Computed values

Calculations on Zr6NiIn2 in P-62m with DFT-PBEsol yield a volume of 20.9 A^3/atom. With PET-OMat-S (machine-learned potential), we obtain for SnAuAs in R3m, rhombohedral a bulk modulus B of 39 GPa.